First-principles data

compound	symmetry	case	theory	remark	result	experiment
MoSi2-type Au₂Al(110) surface	No. 139	t_film = 4.7 Å	LDA	-	D(E) averaged from about 0.2 eV below to about 0.2 eV above E_F 0.391 states/eV per atom	-
CuAuSn(001) surface	No. 139	t_film = 19.4 Å	PBEsol	-	D(E) averaged from about 0.2 eV below to about 0.2 eV above E_F 0.436 states/eV per atom	-
La₂Au₂SnAs(112̄0) surface	No. 187	t_film = 9.4 Å	PBEsol	doubtful	D(E) averaged from about 0.2 eV below to about 0.2 eV above E_F 0.339 states/eV per atom	-
LuNi2B2C	I4/mmm	(100) surface, 3.4 Å film	PBEsol	-	D(E) averaged from about 0.2 eV below to about 0.2 eV above E_F 0.509 states/eV per atom	-
alpha-Fe	-	-	PBE+rVV10L	-	D(E) averaged from about 0.2 eV below to about 0.2 eV above E_F 0.945 states/eV per atom; average Fermi velocity 4.094 10⁵ m/s; near-E_F spin polarization 46.41 %; maximum local spin moment 2.151 Bohr magnetons	ordered moment 2.18 μB (for Fe, spin moment, 3d plus 4s, neutron diffraction)
NbWMoC3	Amm2	(010) surface, 5.9 Å film	PBEsol	-	D(E) averaged from about 0.2 eV below to about 0.2 eV above E_F 0.553 states/eV per atom	-
Ti₂NbCN₂(101̄0) surface	No. 164	t_film = 10.6 Å	optB88-vdW	-	D(E) averaged from about 0.2 eV below to about 0.2 eV above E_F 0.440 states/eV per atom	-
CaZrAl2Pb2	I4mm	-	PBEsol	doubtful	D(E) averaged from about 0.2 eV below to about 0.2 eV above E_F 0.419 states/eV per atom	-
ScGaAl2P4	P4/mmm	(110) surface, 5.2 Å film	r2SCAN+rVV10	-	D(E) averaged from about 0.2 eV below to about 0.2 eV above E_F 0.201 states/eV per atom	-
PdTeSe(010) surface	No. 14	t_film = 6.4 Å	r2SCAN	-	D(E) averaged from about 0.2 eV below to about 0.2 eV above E_F 0.435 states/eV per atom	-
TiTaSi2	R-3m	-	PBE	-	D(E) averaged from about 0.2 eV below to about 0.2 eV above E_F 0.620 states/eV per atom; average Fermi velocity 3.929 10⁵ m/s	-
NbC	-	film with its surfaces parallel to the (0001) planes, with a thickness of about 9 Å	PBEsol	-	D(E) averaged from about 0.2 eV below to about 0.2 eV above E_F 0.406 states/eV per atom	-
ZrTi₂NbN₄(112̄0) surface	No. 160	t_film = 7.7 Å	r2SCAN	-	D(E) averaged from about 0.2 eV below to about 0.2 eV above E_F 0.468 states/eV per atom	-
In	-	film with its surfaces parallel to the (001) planes, about 12 Å thick, with titanium in place of the outermost indium	PBE	doubtful	D(E) averaged from about 0.2 eV below to about 0.2 eV above E_F 1.196 states/eV per atom; maximum local spin moment 0.817 Bohr magnetons	-
Ti₂VC₃(001) surface	No. 71	t_film = 18.0 Å	PBE	-	D(E) averaged from about 0.2 eV below to about 0.2 eV above E_F 0.346 states/eV per atom	-
LiPt₂Sn(101̄0) surface	No. 194	t_film = 3.9 Å	r2SCAN+SOC	doubtful	D(E) averaged from about 0.2 eV below to about 0.2 eV above E_F 0.631 states/eV per atom	-